| Compound | Space group | Method | Remark | E_f [eV/atom] |
|---|---|---|---|---|
| ScHfN2 | P63/mmc | LDA | - | -2.28 |
| tetragonal SrMnSn | P4/nmm | r2SCAN | doubtful: it includes the strain energy of another functional's geometry | -0.55 |
| orthorhombic CaMgAgAuZn | C2221 | r²SCAN+D3(BJ)-ATM+SOC | - | -0.41 |
| cubic KAg3ZrSe4 | P-43m | PBEsol | - | -0.70 |
| monoclinic Mg4ZnSSeTe3 | Cm | TM | doubtful: it includes the strain energy of another functional's geometry | -0.88 |
| tetragonal Mg3Pt2Cu | P4/mmm | rSCAN | - | -0.64 |
| trigonal Ba3Au2Cd2As4 | P-3m1 | WC | - | -0.82 |
| tetragonal CdCu4 | I4/m | r2SCAN | - | 0.06 |
| trigonal AgNiIn3 | P3m1 | LDA | - | -0.11 |
| tetragonal HfTiGa2 | P4/mmm | LDA | - | -0.50 |
| trigonal Ta4Si2CN | P-3m1 | TPSS | - | -0.60 |
| trigonal Ta2Mo | P-3m1 | r2SCAN | - | -0.11 |
| hexagonal TaMoC2 | P-6 | r2SCAN | - | -0.06 |
| tetragonal KRbMg2As2 | P4mm | PET-OMAD-S (machine-learned potential) | - | -0.67 |
| tetragonal CuAgZnTiS4 | I-4 | HSE06 | doubtful: it includes the strain energy of another functional's geometry | -0.82 |
| cubic CsRbHgTe | F-43m | SevenNet-0+D3(BJ) (machine-learned potential) | - | -0.73 |